{"formula": "Ta13Mo3", "sg": "Amm2", "xc": "r2SCAN", "E_f [eV per atom]": -0.1}
{"formula": "Sr8GeBi5", "sg": "I-4", "xc": "r²SCAN+rVV10", "E_f [eV per atom]": -1.0}
{"formula": "HfPd2Sc", "sg": "Fm-3m", "xc": "r2SCAN", "reflectance trough wavelength [nm]": 440, "reflectance R(λ_dip) [%]": 17}
{"formula": "GaIr2Mn4Si", "sg": "P-4m2", "case": "193Ir Mössbauer parameters", "xc": "r2SCAN", "Ir Mössbauer shift δ (w.r.t. Ir metal) [mm/s]": 0.19}
{"formula": "Ti6PtAu", "sg": "Pm-3", "xc": "r2SCAN", "magnitude of m_s(Ti) with SOC [Bohr magnetons]": 0.28}
{"formula": "AuCoNb2", "sg": "P4/mmm", "xc": "r2SCAN", "small-sphere absorption in water over the 400–700 nm range [μm²/μm³]": 12, "small-sphere absorption in water over the 700–1350 nm range [μm²/μm³]": 4.1}
{"formula": "La2S6ScY", "sg": "P21/c", "xc": "r²SCAN shifted to the HSE06 gap", "zero-frequency electronic refractive index": 2.49, "clamped-ion dielectric permittivity ε(∞)": 6.20, "refractive index at 589 nm": 2.64, "birefringence Δn at long wavelengths": 0.058, "birefringence Δn at 589 nm": 0.073, "Abbe value": 12}
{"formula": "AlFeTa6", "sg": "Pm-3", "xc": "r2SCAN", "first-neighbor distance r(Ta–Ta) [Å]": 2.53, "shortest Ta–Fe distance [Å]": 2.86, "shortest Ta–Al distance [Å]": 2.88}